{"formula": "orthorhombic SrAu₂AgGe (strontium gold silver germanide)", "sg": "Imm2", "xc": "PBEsol", "formation energy from the elements [eV atom⁻¹]": -0.43}
{"formula": "triclinic barium bismuthate", "sg": "P1̄", "case": "Ge replacing Bi (Ge_{Bi}) (site 2 of 2), 1 out of 6", "xc": "HISS+SOC", "N(E) within ~0.4 eV of EF [states/eV per atom]": 0.051}
{"formula": "Ba2CdAsBi", "sg": "Cmc21", "case": "Ge substituting for As, 1 in 6", "xc": "r²SCAN+D3(BJ)", "energy of substitution [eV]": 1.82}
{"formula": "LaPt2Ga", "sg": "P63/mmc", "case": "(11-20) surface, 10.9 Å film", "xc": "r²SCAN+SOC", "N(E) within ~0.2 eV of EF [states/eV per atom]": 0.474}